Simulation summary

compound & space group & system & theory & remark & result \\
\hline
Ca$_2$MnBiO$_6$ & #12 & (010) surface plane, 8.3 Å thick film & DFT (r2SCAN) & not the ground state & mean NN distance 1.995 Å; z$_{max}$ − z$_{min}$ of the slab's atomic positions 7.753 Å; shortest interatomic distance 1.702 Å \\
CeSn & P63/mmc & (10-10) surface, 3.8 Å film & DFT (r2SCAN) & - & mean NN distance 3.051 Å; z$_{max}$ − z$_{min}$ of the slab's atomic positions 1.472 Å; shortest interatomic distance 3.051 Å \\
V$_3$Ru & #225 & (110) surface plane, 10.4 Å thick film & DFT (r2SCAN) & - & mean NN distance 2.519 Å; z$_{max}$ − z$_{min}$ of the slab's atomic positions 8.468 Å; shortest interatomic distance 2.488 Å \\
Fe$_4$Pd$_4$Ni$_5$ & - & (100)-oriented slab, thickness ≈ 9 Å, indices referred to the ordered cell, Co substituted for the outermost Fe & DFT (PBEsol) & - & mean NN distance 2.430 Å; thickness t measured between outermost atomic centres 8.335 Å; substituent–host NN distance in the slab 2.316 Å \\
AgCu$_6$ & #71 & (100) surface plane, 6.6 Å thick film & DFT (r2SCAN) & - & mean NN distance 2.478 Å; z$_{max}$ − z$_{min}$ of the slab's atomic positions 5.614 Å; shortest interatomic distance 2.428 Å \\
PtGeTe & #29 & (100) surface plane, 12.5 Å thick film & DFT (r2SCAN) & - & mean NN distance 2.513 Å; z$_{max}$ − z$_{min}$ of the slab's atomic positions 11.19 Å; shortest interatomic distance 2.346 Å \\
Ag$_3$Al & #12 & (100) surface plane, 8.0 Å thick film & DFT (r2SCAN) & - & mean NN distance 2.721 Å; z$_{max}$ − z$_{min}$ of the slab's atomic positions 6.579 Å; shortest interatomic distance 2.676 Å \\
Li2SrGeS4 & I-42m & (100) surface, 6.5 Å film & DFT (PBEsol) & - & mean NN distance 2.346 Å; z$_{max}$ − z$_{min}$ of the slab's atomic positions 6.087 Å; shortest interatomic distance 2.187 Å \\